Within vdW-DF-cx, Cd4Te3O (space group P-43m, no. 215) (remark: doubtful: it includes the strain energy of another functional's geometry) is found to have an energy of mixing from CdTe and CdO in the F-43m structure of 103.1 meV/atom.